Task: estimate the r²SCAN with HSE06 band edges result for a magnesium interstitial in rhombohedral CaMg3(CO3)4 [R32, #155] (remark: further charges may be stable).
Answer: PL band width W(300 K) for hole capture by the +1 state 1.18 eV

Task: estimate the r²SCAN+rVV10 with HSE06 band edges result for a selenium-on-tellurium antisite defect in monoclinic Ag2CdSiTe2Se2 [C2, #5] (in the growth that favours it most).
Answer: formation energy with the Fermi level at midgap 0.07 eV

Task: estimate the r²SCAN+rVV10 with HSE06 band edges result for carbon incorporated on the arsenic sublattice in tetragonal CdIn2GeAs4 [I-42m, #121] (in the growth that favours it most).
Answer: formation energy with the Fermi level at midgap 2.86 eV

Task: estimate the DFT-r2SCAN result for a dilute Al dopant in tetragonal La9Ru4In5 [I4/mmm, #139] (remark: it replaces In; with a chemical potential of -0.9 eV for the replaced atom).
Answer: solution energy referenced to the solute's elemental chemical potential -0.73 eV

Q: What does r²SCAN with HSE06 band edges give for Cl on O's site in Th2O(PO4)2 [Cmce] (site 4a at 0 0 0, in the growth that favours it most)?
A: The formation energy in the +1 charge state with the Fermi level at the valence band maximum is -3.00 eV, the formation energy in the 0 charge state with the Fermi level at the valence band maximum is 2.25 eV and the formation energy in the -1 charge state with the Fermi level at the valence band maximum is 8.59 eV.

Task: estimate the PBE0 result for a complex of yttrium incorporated on the hafnium sublattice and aluminum incorporated on the zirconium sublattice in monoclinic HfZrO4 (HZO) [Pc, #7] (an ordered alloy) (remark: the host may rearrange around Al_Zr–Y_Hf(+1)).
Answer: trap level E_t − E_v (+/0) 0.91 eV

Task: estimate the r²SCAN with HSE06 band edges result for chlorine incorporated on the oxygen sublattice in delafossite YCuO2 [R-3m, #166] (in the growth that favours it most) (remark: further charges may be stable).
Answer: formation energy in the +1 charge state with the Fermi level at the valence band maximum 0.46 eV, formation energy in the 0 charge state with the Fermi level at the valence band maximum 3.13 eV and formation energy in the -1 charge state with the Fermi level at the valence band maximum 5.96 eV

Task: estimate the DFT-r2SCAN result for the (110) surface of PrRh3B [Pm-3m] (ending in PrRhB over 2 Rh and, on the other side, ending in 2 Rh over PrRhB).
Answer: mean surface energy γ 2.06 J/m2 and average tensile surface stress (τ_11 + τ_22)/2 1.3 N/m

Task: estimate the DFT-HSE06 result for the (011) surface plane of triclinic C9H11Cu2N15 [P-1, #2] (terminated by N (out of HN) over H, H, HN, H (out of HN) and C2H, from the bulk band edges).
Answer: electron affinity 3.19 eV

Q: What does r²SCAN with HSE06 band edges give for a fluorine interstitial in monoclinic BaAg2PdF6 [C2/m, #12] (in the growth that favours it most) (remark: further charges may be stable)?
A: The formation energy with the Fermi level at midgap is -0.12 eV.

Q: What does r²SCAN+U give for AgCoPO4 [P-1]?
A: The E_f is -1.77 eV/atom.

Task: estimate the r²SCAN+rVV10 result for the (001) surface plane of monoclinic Au3Sn2Sb2 [C2/m, #12] (terminated by Sb over Au).
Answer: surface energy 0.82 J/m2

Task: estimate the DFT-r2SCAN result for the (100) surface of Be2Ge2AsP3 [C2] (ending in half a plane of P over BeGe).
Answer: surface LUMO depth below the bulk conduction band minimum 0.44 eV and average surface stress (f_xx + f_yy)/2 (positive in tension) 0.8 N/m

Task: estimate the DFT-r2SCAN result for triclinic Ba2BiIrO6 [P-1, #2].
Answer: E_f -1.90 eV/atom

Task: estimate the DFT-HSE06 result for the (201) surface plane of orthorhombic BaGa2Sb2 [Pnma, #62] (terminated by Sb over Ba and Ga, from the bulk band edges).
Answer: IP 3.89 eV

Task: estimate the DFT-HSE06 result for tin incorporated on the arsenic sublattice in monoclinic As2SeS2 [P21/c, #14] (site 4e at 0.29 0.67 0.98).
Answer: trap level E_t − E_v (+/0) 0.24 eV, trap depth E_c − E_t (+/0) 1.55 eV, trap level E_t − E_v (0/-) 0.75 eV and trap depth E_c − E_t (0/-) 1.04 eV

Task: estimate the DFT-r2SCAN result for the (111) surface plane of CsCl-type LaCd (terminated by La over Cd).
Answer: work function φ 2.39 eV

Task: estimate the r²SCAN+rVV10 with HSE06 band edges result for As on Al's site in Sr3Al2As4 [C2/c].
Answer: number of unpaired electrons in the +2 charge state 0.00, number of unpaired electrons in the +1 charge state 1, number of unpaired electrons in the 0 charge state 0.00, number of unpaired electrons in the -1 charge state 1 and number of unpaired electrons in the -2 charge state 0.00

Q: What does DFT-r2SCAN give for the (0001) surface plane of NiAs-type RhBi (terminated by Bi over Rh and, on the other side, terminated by Rh over Bi)?
A: The mean surface energy γ is 1.33 J/m2 and the average tensile surface stress (τ_11 + τ_22)/2 is 1.8 N/m.

Q: What does DFT-r2SCAN give for a complex of hydrogen in an interstitial position and carbon incorporated on the oxygen sublattice in monoclinic hafnia [P21/c, #14] (remark: C_O–H_i(+7) may not be converged; the host may rearrange around C_O(+6); C_O(+6) may not be converged)?
A: The binding energy of the complex (positive means attraction) for C(O)⁶⁺ + H(i)⁺ ⇌ (C(O)–H(i))⁷⁺ is -1.89 eV.

Task: estimate the DFT-HSE06 result for silicon incorporated on the nitrogen sublattice in trigonal Ba3P6O6N8 [P-3, #147] (site 6g at 0.02 0.33 0.4).
Answer: trap level E_t − E_v (3+/2+) 0.82 eV, trap depth E_c − E_t (3+/2+) 5.20 eV, trap level E_t − E_v (2+/+) 1.25 eV, trap depth E_c − E_t (2+/+) 4.78 eV, trap level E_t − E_v (+/0) 2.19 eV and trap depth E_c − E_t (+/0) 3.83 eV

Q: What does r²SCAN+rVV10 with HSE06 band edges give for a cadmium interstitial in monoclinic CdZnTe2 [Cm, #8] (in the growth that favours it most)?
A: The formation energy in the +2 charge state with the Fermi level at the valence band maximum is -0.07 eV, the formation energy in the +1 charge state with the Fermi level at the valence band maximum is 0.99 eV, the formation energy in the 0 charge state with the Fermi level at the valence band maximum is 2.28 eV and the formation energy in the -1 charge state with the Fermi level at the valence band maximum is 4.83 eV.

Task: estimate the DFT-r2SCAN result for the (102) surface plane of tetragonal AIS (terminated by AgInS2 over AgInS2).
Answer: surface energy 0.49 J/m2

Task: estimate the DFT-r2SCAN result for the (010) surface of BaSb2Xe5F22 [Fmmm] (ending in 2 F over 2 F, from the bulk band edges).
Answer: electron affinity 5.12 eV

Task: estimate the DFT-r2SCAN result for the (110) surface plane of orthorhombic CdSO4 (cadmium sulphate) [Cmcm, #63] (terminated by O over S and 2 O).
Answer: surface relaxation Δz of the outer O atoms (relative to the slab center, outward positive) -0.18 Å

Q: What does r²SCAN+rVV10 give for triclinic ScPS4 (scandium thiophosphate) [P-1, #2]?
A: The exfoliation energy per unit area is 15.0 meV/Å^2, the per-atom exfoliation energy is 49 meV/atom, the single-layer ionization energy (IE) is 6.78 eV and the E_vac − E_CBM (monolayer) is 4.54 eV.

Q: What does DFT-HSE06 give for the (010) surface plane of orthorhombic Cd4Te3S [Pmm2, #25] (terminated by CdTe over CdTe and CdTe, from the bulk band edges)?
A: The electron affinity is 4.35 eV.

Task: estimate the r²SCAN with HSE06 band edges result for a germanium-site vacancy in cubic GeSi7 [P-43m, #215].
Answer: number of unpaired electrons in the +1 charge state 1, number of unpaired electrons in the 0 charge state 0.00 and number of unpaired electrons in the -1 charge state 1

Q: What does DFT-r2SCAN give for the (10-11) surface plane of hexagonal BaGa4O7 [P63/m, #176] (terminated by half a plane of O over Ba (out of BaO2), 2 O (out of BaO2), Ga, Ga, O, half a plane of O and Ga, from the bulk band edges)?
A: The IP is 6.86 eV.

Q: What does DFT-r2SCAN give for the (10-1) surface plane of monoclinic BaCrSeO6 [C2, #5] (terminated by O over BaCrSeO3)?
A: The magnetization integrated within the sphere around each topmost Cr atom is 0.76 μB.

Task: estimate the r²SCAN with HSE06 band edges result for an aluminum-site vacancy in rhombohedral Al6C3N2 [R-3m, #166] (site 6c at 0 0 0.31, in the growth that favours it most) (remark: further charges may be stable).
Answer: formation energy in the -3 charge state with the Fermi level at the valence band maximum 2.15 eV

Q: What does r²SCAN+rVV10 give for the (0001) surface plane of rhombohedral NaZr2AsTe2 [R-3m, #166] (terminated by half a plane of Na over Te)?
A: The surface relaxation Δz of the outer Na atoms (relative to the slab center, outward positive) is -0.33 Å.